HSE06+D3(BJ)//r²SCAN+rVV10 run on 4-atom W cluster on the bare GaN(10-10) surface, most stable structure located, not reacted with the substrate (remark: the same calculation in r2SCAN+rVV10 missed its lab check; the intact adatom is only metastable; rests on an intact structure that is metastable against reacting with the surface; the flat form isn't level) finished: energy per atom to break the cluster up completely into isolated adatoms on the surface = 1.35 eV
r²SCAN+rVV10 run on Ti_3 cluster on 1L-MoTe2, most stable structure located, not reacted with the substrate (remark: this method missed its lab check) finished: energy per atom to break the cluster up completely into isolated adatoms on the surface = 0.83 eV, adatom detachment energy (one atom, final state an isolated adatom) = 1.69 eV, formation energy per atom relative to the bulk metal = 2.23 eV, cohesive energy per atom of the adsorbed cluster, including its bonding to the surface, vs. free atoms (positive = bound) = 2.64 eV
PBEsol run on 3-atom Nb cluster on the bare ZrN(100) surface, most stable structure located, not reacted with the substrate (remark: the same calculation in r2SCAN+rVV10 missed its lab check) finished: energy per atom to break the cluster up completely into isolated adatoms on the surface = 1.24 eV, adatom detachment energy (one atom, final state an isolated adatom) = 1.41 eV, formation energy per atom relative to the bulk metal = 1.91 eV
RPBE run on a 3-atom Zn cluster on Cu(100), lowest form found, unreacted with the surface (remark: the same calculation in r2SCAN+rVV10 missed its lab check) finished: energy per atom to break the cluster up completely into isolated adatoms on the surface = 0.06 eV, adatom detachment energy (one atom, final state an isolated adatom) = 0.09 eV, formation energy per atom relative to the bulk metal = -0.16 eV, cohesive energy per atom of the adsorbed cluster, including its bonding to the surface, vs. free atoms (positive = bound) = 0.90 eV
PBEsol run on Mo_2 cluster on 1L-MoSe2, most stable structure located, not reacted with the substrate (remark: the same calculation in r2SCAN+rVV10 missed its lab check; rests on an intact structure that is metastable against reacting with the surface) finished: energy per atom to break the cluster up completely into isolated adatoms on the surface = 1.54 eV, adatom detachment energy (one atom, final state an isolated adatom) = 3.09 eV
r²SCAN+rVV10 run on a 4-atom Mn cluster on bare cubic TaN(100), distorted, lowest form found, unreacted with the surface (remark: this method missed its lab check; rests on an intact structure that is metastable against reacting with the surface; the slab's magnetism may be an artefact; a soft, vacancy-free slab, unlike the real crystal) finished: energy per atom to break the cluster up completely into isolated adatoms on the surface = 0.53 eV, adatom detachment energy (one atom, final state an isolated adatom) = 0.55 eV
HSE06+D3(BJ)//r²SCAN+rVV10 run on 6-atom Mg cluster on the bare InP(110) surface, most stable structure located, not reacted with the substrate (remark: the same calculation in r2SCAN+rVV10 missed its lab check; the intact adatom is only metastable; a larger cell may hold a lower, longer shape; the flat form isn't level) finished: energy per atom to break the cluster up completely into isolated adatoms on the surface = 0.04 eV
r²SCAN+rVV10 run on 2-atom Ta cluster on β-Si3N4(10-10) with 4.5 NH2 and 4.5 NH per nm², most stable structure located, not reacted with the substrate (remark: this method missed its lab check; may include a change of the surface itself; rests on an intact structure that is metastable against reacting with the surface) finished: energy per atom to break the cluster up completely into isolated adatoms on the surface = 1.55 eV, adatom detachment energy (one atom, final state an isolated adatom) = 3.10 eV, formation energy per atom relative to the bulk metal = 4.84 eV, cohesive energy per atom of the adsorbed cluster, including its bonding to the surface, vs. free atoms (positive = bound) = 3.46 eV
r²SCAN+rVV10 run on 5-atom Nb cluster on the hydroxylated m-HfO2 (-111) surface, with terminal and bridging OH coverages of 2.3 and 2.3 nm⁻², most stable structure located, not reacted with the substrate (remark: this method missed its lab check; rests on an intact structure that is metastable against reacting with the surface) finished: energy per atom to break the cluster up completely into isolated adatoms on the surface = 1.81 eV, adatom detachment energy (one atom, final state an isolated adatom) = 2.48 eV, formation energy per atom relative to the bulk metal = 2.16 eV, cohesive energy per atom of the adsorbed cluster, including its bonding to the surface, vs. free atoms (positive = bound) = 4.60 eV, dissociation energy into adsorbed 3-atom and 2-atom clusters = 3.27 eV
r²SCAN+rVV10 run on a 3-atom Nb cluster on bare CoSi2(111), ending in a Si-Co-Si trilayer, lowest form found, unreacted with the surface (remark: this method missed its lab check; a much lower form counts as reacted only by a slightly stretched bond; rests on an intact structure that is metastable against reacting with the surface) finished: energy per atom to break the cluster up completely into isolated adatoms on the surface = -0.88 eV, adatom detachment energy (one atom, final state an isolated adatom) = -0.18 eV, formation energy per atom relative to the bulk metal = 0.10 eV, cohesive energy per atom of the adsorbed cluster, including its bonding to the surface, vs. free atoms (positive = bound) = 6.66 eV
RPBE run on 6-atom Bi nanocluster on adsorbate-free beta-Mo2N(001), most stable structure located, not reacted with the substrate (remark: the same calculation in r2SCAN+rVV10 missed its lab check; a larger cell may hold a lower, longer shape) finished: energy per atom to break the cluster up completely into isolated adatoms on the surface = -0.36 eV, adatom detachment energy (one atom, final state an isolated adatom) = -0.23 eV, cohesive energy per atom of the adsorbed cluster, including its bonding to the surface, vs. free atoms (positive = bound) = 3.03 eV, dissociation energy into adsorbed 3-atom and 3-atom clusters = 0.31 eV
r²SCAN+rVV10 run on a 4-atom Bi cluster on Ir(111), lowest form found, unreacted with the surface (remark: this method missed its lab check) finished: energy per atom to break the cluster up completely into isolated adatoms on the surface = -0.14 eV, adatom detachment energy (one atom, final state an isolated adatom) = -0.28 eV, cohesive energy per atom of the adsorbed cluster, including its bonding to the surface, vs. free atoms (positive = bound) = 4.24 eV, dissociation energy into adsorbed 2-atom and 2-atom clusters = -0.39 eV